DFT results

[PBEsol] Mg₂Zn₂STe₃ in Pm: ρ = 4.415 g/cc, mean nearest-neighbor separation = 2.549 Å, a-axis length = 7.362 Å, b lattice parameter = 4.272 Å, c lattice constant = 7.508 Å, conventional unit cell angle β = 108.8 °